First-principles data

Task: estimate the r2SCAN result for a H_i center in B3 AlAs (net charge -1 e) (remark: such values missed their lab check).
Answer: initial-state As 3d binding-energy shift from the perfect crystal (one atom 2.8 Å from the defect's centre) -0.57 eV, initial-state As 3d binding-energy shift from the perfect crystal (mean over 4 atoms 2.9 Å from the defect's centre) -0.40 eV, initial-state As 3d binding-energy shift from the perfect crystal (one atom 3.1 Å from the defect's centre) -0.28 eV and initial-state As 3d binding-energy shift from the perfect crystal (mean over 2 atoms 4.6 Å from the defect's centre) -0.51 eV

Q: What does r2SCAN give for a Zn_Ga center in CuAu-I ordered In0.5Ga0.5As ((001) layers occupied alternately by In and Ga (in practice a mostly random solid solution), charge q = -1) (remark: such values missed their lab check; one k-point can split like atoms by about 0.3 eV)?
A: The initial-state As 3d binding-energy shift from the perfect crystal (mean over 4 atoms 2.5 Å from the defect's centre) is -0.49 eV.

Task: estimate the r2SCAN result for an O_As center in zinc-blende GaAs (net charge +1 e) (remark: such values missed their lab check; one k-point can split like atoms by about 0.3 eV).
Answer: initial-state As 3d binding-energy shift from the perfect crystal (mean over 3 atoms 3.6 Å from the defect's centre) 0.17 eV, initial-state As 3d binding-energy shift from the perfect crystal (mean over 6 atoms 3.9 Å from the defect's centre) 0.26 eV and initial-state As 3d binding-energy shift from the perfect crystal (mean over 3 atoms 4.5 Å from the defect's centre) 0.38 eV

Q: What does r2SCAN give for a Sn_B center in zinc-blende BAs (net charge +1 e) (remark: such values missed their lab check)?
A: The initial-state As 3d binding-energy shift from the perfect crystal (mean over 4 atoms 2.4 Å from the defect's centre) is 0.53 eV.